According to EV93, tetragonal uranium dibismuthide (UBi₂) (space group P4/nmm, no. 129) (remark: not the ground state) has a net spin moment of 0.74 Bohr magnetons per atom.
According to r²SCAN+D3(BJ)-ATM+SOC, the neutral tellurium vacancy (5-fold site) in orthorhombic BaCaZnTe₃ (space group Cmcm, no. 63) (36-atom cell, μi = μi(pure element)) (remark: doubtful: it includes the strain energy of another functional's geometry) has a ΔEf of 2.94 eV.